First-principles data

Crystal  Symmetry  Case  Theory  Remark  Result
Cd₂ZnTi  P4/mmm, #123  -  r2SCAN  -  Poisson's ratio (Hill average) 0.338
LiNbRuSi  F-43m  -  PBEsol  -  Poisson's ratio (Hill average) 0.288; longitudinal speed of sound in a polycrystal 6.727 km/s; transverse speed of sound in a polycrystal 3.671 km/s; elastic Debye temperature 513.3 K
MnRb₂I₆  Fm-3m, #225  -  PBEsol  -  Poisson's ratio (Hill average) 0.349; longitudinal speed of sound in a polycrystal 2.001 km/s; transverse speed of sound in a polycrystal 0.963 km/s; elastic Debye temperature 96.31 K
RhHfLiGe  F-43m, #216  -  PBEsol  -  Poisson's ratio (Hill average) 0.298; longitudinal speed of sound in a polycrystal 4.925 km/s; transverse speed of sound in a polycrystal 2.644 km/s; elastic Debye temperature 359.2 K
NbRb₂Cl₆  Fm-3m, #225  -  r2SCAN  -  Poisson's ratio (Hill average) 0.279; longitudinal speed of sound in a polycrystal 2.896 km/s; transverse speed of sound in a polycrystal 1.604 km/s; elastic Debye temperature 174.9 K
W₂Zr₅  R-3m, #166  -  r2SCAN  -  Poisson's ratio (Hill average) 0.344; longitudinal speed of sound in a polycrystal 4.230 km/s; transverse speed of sound in a polycrystal 2.063 km/s; elastic Debye temperature 251.2 K
AlPt₂Mn  Cmmm, #65  -  r2SCAN  not the ground state  Poisson's ratio (Hill average) 0.309; longitudinal speed of sound in a polycrystal 4.774 km/s; transverse speed of sound in a polycrystal 2.508 km/s; elastic Debye temperature 341.7 K
Co₆NbTi  Fm-3m, #225  -  PBEsol  -  Poisson's ratio (Hill average) 0.273; longitudinal speed of sound in a polycrystal 6.866 km/s; transverse speed of sound in a polycrystal 3.838 km/s; elastic Debye temperature 568.0 K
SnIr₇  Fm-3m, #225  -  LDA  -  Poisson's ratio (Hill average) 0.276; longitudinal speed of sound in a polycrystal 5.357 km/s; transverse speed of sound in a polycrystal 2.980 km/s; elastic Debye temperature 405.3 K
MoKCs₂Br₆  Fm-3m, #225  -  r2SCAN  -  Poisson's ratio (Hill average) 0.299; longitudinal speed of sound in a polycrystal 2.678 km/s; transverse speed of sound in a polycrystal 1.435 km/s; elastic Debye temperature 143.0 K
Li3NbO4  I-43m  -  HSE06  -  Poisson's ratio (Hill average) 0.244; longitudinal speed of sound in a polycrystal 6.877 km/s; transverse speed of sound in a polycrystal 4.002 km/s; elastic Debye temperature 630.3 K
Zn3CuO  Pm-3m  on the lattice of Ni3CuO  BEEF-vdW  -  Poisson's ratio (Hill average) 0.404; longitudinal speed of sound in a polycrystal 6.271 km/s; transverse speed of sound in a polycrystal 2.513 km/s; elastic Debye temperature 379.6 K
Rh₆Hf₂C  Fm-3m, #225  -  PBEsol  -  Poisson's ratio (Hill average) 0.302; longitudinal speed of sound in a polycrystal 5.615 km/s; transverse speed of sound in a polycrystal 2.989 km/s; elastic Debye temperature 414.5 K
TlY₃C  Pm-3m, #221  lattice parameters set to Sc₃TlC values  PBEsol  -  Poisson's ratio (Hill average) 0.264; longitudinal speed of sound in a polycrystal 6.017 km/s; transverse speed of sound in a polycrystal 3.407 km/s; elastic Debye temperature 429.0 K
Rh₂MgS₄  Fd-3m, #227  lattice parameters set to MnRh₂S₄ values  PBEsol  -  Poisson's ratio (Hill average) 0.419; longitudinal speed of sound in a polycrystal 6.002 km/s; transverse speed of sound in a polycrystal 2.246 km/s; elastic Debye temperature 295.6 K
NiTa₇  Im-3m, #229  -  BEEF-vdW  -  Poisson's ratio (Hill average) 0.371; longitudinal speed of sound in a polycrystal 4.118 km/s; transverse speed of sound in a polycrystal 1.866 km/s; elastic Debye temperature 241.5 K